First-principles data

compound & space group & system & theory & remark & result \\
\hline
amorphous In-Ga-Zn oxide (In:Ga:Zn = 3:2:1) & - & In atom (bonded to 5 O at 2.08 to 2.27 Å), defect-free, quenched sample 5 & HSE06 on r²SCAN geometries & such values missed their lab check, which had only other elements; a learned potential made the glass & ¹¹⁵In quadrupole coupling C_Q (eQV_zz/h) 300 MHz \\
pre-reactive complex for gas-phase ligand exchange between MoF5 and SiH(CH3)3 to form MoHF4 and SiF(CH3)3 & - & doublet spin state & ωB97X-D3(BJ) & - & entropy with respect to the infinitely separated reactants (298 K, 1 bar) -165.9 J/(mol K); r_Mo–Si (extra reactant–reactant bond) 3.21 angstrom; Mayer bond index of the additional Mo–Si bond joining the two reactants 0.20; Hirshfeld fragment charge (first reactant) -0.18 e; net unpaired spin population on the atoms from the first reactant 0.99 \\
amorphous indium gallium zinc oxide with an atomic ratio of In:Ga:Zn = 5:1:6 & - & In atom (bonded to 5 O; 3.27 Å from the defect) at interstitial H (charge -1; as H on metal; nearest metals In at 1.8 Å, Ga at 2.2 Å, Zn at 2.6 Å, Zn at 2.7 Å and Ga at 2.9 Å) & r²SCAN & not checked against measurements; a learned potential made the glass; usually not the lowest form at this charge; without the cell's charged background, about 0.2 eV higher per unit of positive charge; with the core hole its sign may differ & In 1s binding energy shift in the initial-state approximation, relative to the In mean in the pristine film 0.39 eV; change in the atom's initial-state In 1s binding energy on introducing the defect 0.08 eV \\
gaseous Fe(CO)4(NMe3) & - & name: tetracarbonyl(trimethylamine)iron & binary-encounter-Bethe (BEB) theory on Hartree-Fock orbitals with an ωB97M-V threshold & not checked against measurements; its ionization threshold is unsure & 50 eV total electron ionisation (EI) cross-section 20.1 Å²; 70 eV total electron ionisation (EI) cross-section 22.6 Å²; 100 eV total electron ionisation (EI) cross-section 23.2 Å²; 200 eV total electron ionisation (EI) cross-section 20.0 Å²; 500 eV total electron ionisation (EI) cross-section 12.6 Å²; 1000 eV total electron ionisation (EI) cross-section 7.86 Å² \\
reaction Al(N(CH3)2)Cl2* → AlCl2* + N(CH3)2* on Al/Ru-terminated RuAl(110) & - & - & optB88-vdW//rev-vdW-DF2 & this method puts whole depositions too far uphill & reaction energy relative to isolated adsorbed species, without coadsorbate interactions 0.58 eV \\
Ge-I & - & fluorine interstitial next to a substitutional carbon impurity, defect charge +1, Cs point symmetry, lattice constants taken from experiment & RPBE & - & shortest F–Ge bond length at the defect (64-site supercell, single k-point) 1.906 angstrom; mean C–Ge distance over 2 neighbors of the defect C atom in a 64-site cell with one k-point 2.054 angstrom \\
4H-SiC & P63mc & Cl on C's site next to vanadium (V, which isn't a vacancy) on Si's site, on the hexagonal site of C and the hexagonal site of Si, net spin 2 μB at charge 0 and 3 μB at charge -1, in a metastable form at charge 0 & HSE06 + one-dimensional multiphonon theory & the spin is unsure; depends on the cell's size; such values missed their lab check badly, and real capture can be far faster & σn (direct multiphonon, 300 K, q = 0) 3.9e-14 cm²; σn (direct multiphonon, 150 K, q = 0) 5.4e-14 cm²; σn (direct multiphonon, 450 K, q = 0) 3.2e-14 cm²; Cn (300 K, direct multiphonon capture, defect charge q = 0 before capture) 7.7e-07 cm³/s; local Arrhenius activation energy of the electron-capture cross-section σn at about 300 K, trap charge 0 before capture -0.01 eV \\
initially clean asymmetric-dimer Si(100)-p(2×2) with Br added to a coverage of 3.4 × 10¹⁴ atoms/cm² & - & recoil ejection of SiBr from the surface, recoil: 17.28 eV to whole SiBr, direction: outward normal, Si-Si bonds to surface: 3, depth of group's Si below highest atom: 2.08 Å, cell: 1.18 nm², temperature: 0 K, one trajectory & r²SCAN molecular dynamics & - & sum of the sphere-projected local magnetic moments on the SiBr at 9.41 fs 0.00 Bohr magnetons; sum of the sphere-projected local magnetic moments on the SiBr at 19.28 fs 0.00 Bohr magnetons; sum of the sphere-projected local magnetic moments on the SiBr at 29.45 fs 0.00 Bohr magnetons; sum of the sphere-projected local magnetic moments on the SiBr at 40.01 fs 0.27 Bohr magnetons; sum of the sphere-projected local magnetic moments on the SiBr at 52.92 fs 0.17 Bohr magnetons; sum of the sphere-projected local magnetic moments on the SiBr at 64.63 fs 0.20 Bohr magnetons \\
gas-phase dissociative ionization e⁻ + Mo(vtms)(CO)5 → Mo(vtms)(CO)4⁺ + CO + 2 e⁻ & - & vtms: vinyltrimethylsilane & B2GP-PLYP-D3(BJ)//ωB97X-D3(BJ) & not checked against measurements; a structure keeps a stray imaginary mode & thermodynamic threshold (T = 0 K) 8.82 eV \\
Sn-decorated Σ13(431)/[-111] STGB in bcc-Mo & - & Mo-site substitution, solute areal density 0.99 nm⁻² & r²SCAN & - & shortest Sn–Mo interatomic distance 2.79 angstrom; q_Bader(Sn solute) -0.13 e; normal expansion relative to the clean grain boundary 0.03 angstrom \\
indium zinc oxide (amorphous, 1 In per 2 Zn) & - & O atom (of a hydroxyl; neighbours Zn at 2.07 Å (which has 5 O), Zn at 2.13 Å (4 O), In at 2.36 Å (6 O); H at 0.968 Å; 0.97 Å from the defect) at interstitial H (charge +1; as a hydroxyl; nearest metals Zn at 2.5 Å, Zn at 2.5 Å, Zn at 2.7 Å, Zn at 2.7 Å and In at 2.8 Å), 1 eV broadening applied, energy calibrant: measured ZnO peak & r²SCAN with half a core hole & not checked against measurements; a learned potential made the glass & σ_peak (O K-edge absorption, 1st of 4 peaks) 1.07 Mb; σ_abs at O K-edge peak 2 of 4 1.05 Mb; maximum cross-section of the 3rd of 4 peaks in the O K-edge absorption spectrum 0.54 Mb; peak absorption cross section σ_peak at the oxygen K edge (4th peak out of 4) 0.53 Mb \\
the reaction SiBrN(CH3)2* → N(CH3)2* + SiBr* on Si-terminated Mo5Si3(110) & - & - & rev-vdW-DF2 & - & N-Si bond length in the transition state (breaking bond) 2.52 angstrom; ν‡ (magnitude of the imaginary frequency, fixed slab) 134 cm^-1; net atomic Bader charges summed over the adsorbate in the transition state -0.58 e; zero-point energy contribution to the forward activation barrier -0.01 eV \\